Calculated properties

[r2SCAN+D4] In5Al2N3As4 [R3m]: electronic density of states near the Fermi level (within about 0.4 eV) = 0.070 states/eV per atom
[optB86b-vdW] BiMg8 [I4/mmm], neutral V_Bi defect, 72-atom simulation cell: electronic density of states near the Fermi level (within about 0.4 eV) = 0.414 states/eV per atom
[SG4] Ga6Y2La [P-31m], Ge_Ga defect, on 1 of 18 sublattice sites: electronic density of states near the Fermi level (within about 0.4 eV) = 0.436 states/eV per atom
[r2SCAN] ZnZr3N [Cmcm], neutral V_Zr defect (14-fold site), 30-atom simulation cell: electronic density of states near the Fermi level (within about 0.4 eV) = 0.656 states/eV per atom
[MN15-L] MoP2 (molybdenum diphosphide) [Cmc2_1], In_Mo defect, with 25% indium: electronic density of states near the Fermi level (within about 0.4 eV) = 0.278 states/eV per atom
[PBEsol] YNiGe [Pnma], Ta substituting for Y, 1 in 8: electronic density of states near the Fermi level (within about 0.4 eV) = 0.571 states/eV per atom
[vdW-DF-cx] SrMg4Ge3 [P4/mmm]: electronic density of states near the Fermi level (within about 0.4 eV) = 0.173 states/eV per atom
[MS1] Zr5Te6 [P-3m1], Nb_Zr defect (site 1 of 4), on 1 of 15 sublattice sites: electronic density of states near the Fermi level (within about 0.4 eV) = 0.608 states/eV per atom
[r2SCAN] AuPdZr2 [P4/mmm]: electronic density of states near the Fermi level (within about 0.4 eV) = 0.966 states/eV per atom
[LDA] Ba2Ga3Si [Fmmm], neutral Ga vacancy (site 1 of 2), 24-atom cell: electronic density of states near the Fermi level (within about 0.4 eV) = 0.596 states/eV per atom
[PBEsol] Al4YSr [F-43m], neutral Sr_i defect, 24-atom simulation cell: electronic density of states near the Fermi level (within about 0.4 eV) = 0.458 states/eV per atom
[r2SCAN+rVV10] ScNiAl [P31m]: electronic density of states near the Fermi level (within about 0.4 eV) = 0.671 states/eV per atom